Calculated properties

| compound | symmetry | case | method | result | measured |
|---|---|---|---|---|---|
| ZrTaNbN3 | Cm | - | MACE-MPA-0 (machine-learned potential) | shear modulus (Hill average) 158.2 GPa; Young's modulus (Hill average) 405.6 GPa; highest zone-centre vibration of the computed cell 627.6 cm⁻¹; Poisson's ratio (Hill average) 0.282; longitudinal speed of sound in a polycrystal 7.209 km/s; transverse speed of sound in a polycrystal 3.972 km/s | - |
| ZrTiGeSi3 | C2 | - | SevenNet-l3i5 (machine-learned potential) | bulk modulus 113 GPa | - |
| nitratine (nitrate of soda) | #167 | - | DFT (PBE) | lattice constant a 5.163 Å; lattice constant c 17.04 Å; density 2.153 g/cm³; mean distance to the nearest neighbour 1.503 Å; mean distance from Na to its 6 nearest neighbours 2.442 Å | a = 5.07, c = 16.82 Å (calcite type, 298 K), density 2.3 g/cm³ (soda nitre) |
| FeKSe<sub>2</sub> | #5 | neutral vacancy on the Fe sublattice (V<sub>Fe</sub>), supercell size: 32 atoms, reference: pure elements | DFT (r2SCAN) | formation energy 3.20 eV | - |